First-principles data

formula & case & functional & remark & ⁶⁹Ga isotropic hyperfine coupling [MHz] & axial hyperfine coupling constant b of ⁶⁹Ga (with A∥ = a + 2b) [MHz] \\
\hline
hexagonal GaN & Ga-site Be complexed with Ga-site Mn, charge +1, spin 1, about Cs symmetry, nucleus: Ga with 4 N at 1.92 to 2.02 Å, 3.16 Å from the atom with the most spin, mean of 2 alike & PBEsol on HSE06 geometries & the isotropic part lacks core polarization & 34.2 & 2.75 \\